Calculated properties

orthorhombic CuTi (space group Cmcm, orthorhombic) was studied in AM05, where its DOS near EF (about ±0.2 eV) equals 1.083 states/eV per atom.

Within rev-vdW-DF2, CdPbSbCl (space group P3m1) is found to have a DOS near EF (about ±0.2 eV) of 0.354 states/eV per atom.

orthorhombic Fe3CoPdNi (space group Amm2, orthorhombic) was studied in DFT (PBEsol), where its DOS near EF (about ±0.2 eV) equals 0.833 states/eV per atom, its spin polarization P close to the Fermi level equals -62.76 % and its maximum site-projected spin moment equals 2.787 Bohr magnetons.

Within DFT (PBE), rhombohedral aluminium (Al) (space group R-3c, rhombohedral) is found to have a DOS near EF (about ±0.2 eV) of 0.416 states/eV per atom.

tetragonal CaZrPt6B (space group P4mm, tetragonal) was studied in DFT (PBEsol), where its DOS near EF (about ±0.2 eV) equals 0.280 states/eV per atom.

Within PBE+U, tetragonal Bi2RuAlO6 (space group P4/mmm, tetragonal) (at 8 GPa) is found to have a DOS near EF (about ±0.2 eV) of 0.327 states/eV per atom, a spin polarization P close to the Fermi level of -15.13 % and a maximum site-projected spin moment of 0.742 Bohr magnetons.

H2TaNbSe6 (space group R3) was studied in DFT (LDA), where its DOS near EF (about ±0.2 eV) equals 0.304 states/eV per atom.

BaSc2ZrS4 (space group C2/m) (-0.75% biaxial strain in the (001) plane) was studied in WC, where its DOS near EF (about ±0.2 eV) equals 0.389 states/eV per atom.

cubic HfNb3C4 (space group P-43m, cubic) was studied in DFT (PBE), where its DOS near EF (about ±0.2 eV) equals 0.413 states/eV per atom.

Cr2PAs (space group Pmn21) (+3% uniaxial strain along [010], other dimensions held) was studied in DFT (LDA), where its DOS near EF (about ±0.2 eV) equals 0.959 states/eV per atom, its spin polarization P close to the Fermi level equals 39.81 % and its maximum site-projected spin moment equals 1.081 Bohr magnetons.

Within DFT (LDA), HfTaC2 (space group P4/mmm) is found to have a DOS near EF (about ±0.2 eV) of 0.272 states/eV per atom and an avg. Fermi velocity vF of 7.869 10⁵ m/s.

Within DFT (PBEsol), monoclinic Ti3VC2N2 (space group Cm, monoclinic) (-1.2% biaxial strain in the (001) plane) is found to have a DOS near EF (about ±0.2 eV) of 0.408 states/eV per atom, an elastic strain energy of 5.718 meV per atom and a direction-averaged in-plane stress σip (positive for tension) of -8.192 GPa.

Within DFT (PBE), rhombohedral CoNiSi4 (space group R-3m, rhombohedral) (-0.75% uniaxial strain along [0001]) is found to have a DOS near EF (about ±0.2 eV) of 0.178 states/eV per atom.

A two-dimensional structure of NbMoSe2Te2 was studied in DFT (PBE), where its DOS near EF (about ±0.2 eV) equals 0.472 states/eV per atom.

Within DFT (PBE), orthorhombic Ni3Cu3Sn2 (space group Amm2, orthorhombic) (+3.6% biaxial strain in the (001) plane, other dimensions held) is found to have a DOS near EF (about ±0.2 eV) of 0.573 states/eV per atom.

cubic Sr2TiFeO6 (space group Fm-3m, cubic) (on the lattice of Sr2HfFeO6) was studied in DFT (r2SCAN) (remark: doubtful), where its DOS near EF (about ±0.2 eV) equals 0.145 states/eV per atom, its spin polarization P close to the Fermi level equals 99.77 % and its maximum site-projected spin moment equals 3.491 Bohr magnetons.

Within DFT (PBEsol), tetragonal AgSn (space group P4/mmm, tetragonal) is found to have a DOS near EF (about ±0.2 eV) of 0.367 states/eV per atom and an avg. Fermi velocity vF of 11.89 10⁵ m/s.

cubic strontium molybdenum trioxide was studied in DFT (r2SCAN), where its DOS near EF (about ±0.2 eV) equals 0.359 states/eV per atom.

Within revTPSS, hexagonal zinc telluride (ZnTe) (space group P63/mmc, hexagonal) is found to have a DOS near EF (about ±0.2 eV) of 0.268 states/eV per atom and an avg. Fermi velocity vF of 4.959 10⁵ m/s.

Within PBE+D3, tetragonal Sb2S2Te (space group I4/mmm, tetragonal) (at 3 GPa) (remark: doubtful) is found to have a DOS near EF (about ±0.2 eV) of 0.128 states/eV per atom.

Within DFT (LDA), Ta2SiGe (space group Pmmm) is found to have a DOS near EF (about ±0.2 eV) of 0.428 states/eV per atom.

Within DFT (PBEsol), PtPd2NiSi4 (space group Pm) (-2% biaxial strain in the (001) plane) is found to have a DOS near EF (about ±0.2 eV) of 0.301 states/eV per atom.

tetragonal W2CoNi (space group P4/mmm, tetragonal) was studied in DFT (LDA) (remark: not the ground state), where its DOS near EF (about ±0.2 eV) equals 1.217 states/eV per atom, its avg. Fermi velocity vF equals 2.755 10⁵ m/s and its maximum site-projected spin moment equals 0.000 Bohr magnetons.

Within DFT (PBEsol), tetragonal V2NiGaN (space group P4/mmm, tetragonal) is found to have a DOS near EF (about ±0.2 eV) of 0.574 states/eV per atom.